Q: What does r2SCAN+rVV10 with HSE06 band edges give for a native silver interstitial (Ag_i) in CsAgO (I4/mmm)?
A: The zero phonon line (hole capture at charge -1) is 1.99 eV, the relaxation energy (hole capture at charge -1) is 0.29 eV, the mean phonon energy (hole capture at charge -1) is 35 meV, the lower bound on the Huang Rhys factor (hole capture at charge -1) is 8.4, the classical barrier to nonradiative capture (hole capture at charge -1) is 2.49 eV and the emission peak if radiative (hole capture at charge -1) is 1.70 eV.

Q: What does DFT (r2SCAN) give for a random substitutional alloy of MgSiAs0.233P1.767 (I-42d)?
A: The mean nearest neighbour distances (Mg–P) is 2.55 Å, the mean nearest neighbour distances (Mg–As) is 2.60 Å, the mean nearest neighbour distances (Si–P) is 2.26 Å and the mean nearest neighbour distances (Si–As) is 2.34 Å.

Q: What does DFT (r2SCAN) give for the (100) surface of La2Ir3Sb4 (Pnma) (ending in half a plane of La over Sb)?
A: The outer atoms move out from slab middle (La) is -0.34 Å.

Q: What does r2SCAN+rVV10 with HSE06 band edges give for a nitrogen atom occupying a selenium lattice site (N_Se) in AgInTeSe (Cc) (at the allowed chemical potentials that minimize its formation energy)?
A: The formation energy with Fermi level at valence band top (charge 0) is 3.59 eV and the formation energy with Fermi level at valence band top (charge -1) is 3.64 eV.

Task: estimate the r2SCAN+rVV10 result for a (100)-oriented surface of RbGd2CuSe4 (Cmcm) (outermost layer RbGd2CuSe4, subsurface RbGd2CuSe4, from the bulk band edges).
Answer: electron affinity 3.4 eV

Task: estimate the r2SCAN+rVV10 with HSE06 band edges result for F on O's site in C4H4BrN2NaO3 (C2/c) (site 8f at 0.15 0.36 0.86).
Answer: unpaired electrons (charge +1) 0.00, unpaired electrons (charge 0) 1 and unpaired electrons (charge -1) 0.00

Q: What does r2SCAN+rVV10 with HSE06 band edges give for a vacant tin site (Va_Sn) in BaSnS3 (Pnma) (at the allowed chemical potentials that minimize its formation energy)?
A: The formation energy with Fermi level in mid gap is 1.59 eV.

Q: What does r2SCAN+rVV10 with HSE06 band edges give for a vacant iodine site (Va_I) in C10H14Cu2I2N4Se2 (P2_1/c)?
A: The transition level above valence band (+1/0) is 2.00 eV, the transition level below conduction band (+1/0) is 1.55 eV, the transition level above valence band (0/-1) is 2.48 eV and the transition level below conduction band (0/-1) is 1.07 eV.

Q: What does DFT (r2SCAN) give for a (101)-oriented surface of Pt2AuAl (P4/mmm) (outermost layer Au, subsurface Pt and, on the other side, outermost layer Pt, subsurface Al)?
A: The mean surface energy is 1.60 J/m² and the mean tensile surface stress averaged over directions is 2.2 N/m.

Q: What does hybrid DFT (HSE06) give for F migration by the vacancy mechanism in Ga2O3 (C2/m) (β-phase, on O's site, paired with a vacancy of O, charge +1)?
A: The migration barrier (along [0 1 0]) is 3.52 eV and the top of the highest hop in which the guest moves is 3.41 eV.

Q: What does DD-RSH-CAM give for interstitial H in Bi3SbTe6 (R-3m) (remark: further charges may be stable)?
A: The transition level above valence band (+1/-1) is 0.55 eV and the transition level below conduction band (+1/-1) is 0.00 eV.

Q: What does hybrid DFT (HSE06) give for a sulfur atom occupying a fluorine lattice site (S_F) in BaSb2F12 (P-1) (on the 2i (0.24, 0.4, 0.55) site) (remark: further charges may be stable)?
A: The transition level above valence band (0/-1) is 5.87 eV and the transition level below conduction band (0/-1) is 1.52 eV.

Q: What does hybrid DFT (HSE06) give for Zn on Ti's site in La2ZnTiO6 (P21/c) (remark: further charges may be stable)?
A: The transition level above valence band (+1/0) is 0.44 eV, the transition level below conduction band (+1/0) is 4.25 eV, the transition level above valence band (0/-1) is 0.60 eV, the transition level below conduction band (0/-1) is 4.09 eV, the transition level above valence band (-1/-2) is 0.73 eV and the transition level below conduction band (-1/-2) is 3.95 eV.

Task: estimate the r2SCAN+rVV10 result for the (10-10) surface of hexagonal antiperovskite Ba3SbN (P63/mmc) (ending in Sb over Ba).
Answer: theoretical gap at face 1.05 eV

Q: What does DFT (r2SCAN) give for the (001) surface of V5SiC2 (I4/mcm) (ending in half a plane of Si over 2 V)?
A: The outer atoms move out from slab middle (Si) is 0.00 Å.

Task: estimate the hybrid DFT (HSE06) result for a nitrogen atom occupying an oxygen lattice site complexed with silicon on the hafnium site (N_O–Si_Hf) in hafnon (HfSiO4) (remark: N_O–Si_Hf(+5) may not be converged; N_O(+5) may not be converged; the host may rearrange around N_O(+5)).
Answer: binding energy (positive if they attract) (N_O(+5) + Si_Hf(0) → N_O–Si_Hf(+5)) 3.34 eV

Task: estimate the HSE06 on a learned potential's paths result for vacancy-mediated barium self-diffusion in double perovskite Ba2NiMoO6 (Fm-3m) (ion charge: 2, path: the easiest).
Answer: migration barrier 3.96 eV

Q: What does DFT (r2SCAN) give for a random substitutional alloy of Ca0.267Y0.733Ge (Cmcm)?
A: The formation energy is -0.9 eV/atom.

Task: estimate the DFT (r2SCAN) result for the (001) surface of PdCrTeO6 (P42nm) (ending in PdO2 over Te).
Answer: work function 5.4 eV

Task: estimate the r2SCAN+rVV10 with HSE06 band edges result for an aluminum atom occupying a magnesium lattice site (Al_Mg) in Mg4TeSe3 (R3m) (lattice site 3a (0 0 0), growth environment most favourable for its incorporation) (remark: further charges may be stable).
Answer: formation energy with Fermi level at valence band top (charge +1) -1.41 eV and formation energy with Fermi level at valence band top (charge -1) 3.49 eV

Task: estimate the hybrid DFT (HSE06) result for the (101) surface of SrCuTeF (P4/nmm) (ending in Te over CuF, from the bulk band edges).
Answer: ionization potential 4.8 eV

Q: What does DFT (r2SCAN) give for the (001) surface of NbNiGe (Pnma) (ending in Nb over Ge)?
A: The tensile surface stress averaged over directions is 3.6 N/m.

Task: estimate the hybrid DFT (HSE06) result for a gallium atom occupying a tin lattice site (Ga_Sn) in rutile SnO2 (P4_2/mnm) (remark: further charges may be stable).
Answer: transition level above valence band (+1/0) 0.41 eV, transition level below conduction band (+1/0) 2.43 eV, transition level above valence band (0/-1) 0.65 eV and transition level below conduction band (0/-1) 2.19 eV

Task: estimate the r2SCAN+rVV10 result for a (111)-oriented surface of In3Se2 (Fdd2) (outermost layer In, subsurface In and Se).
Answer: work function 4.2 eV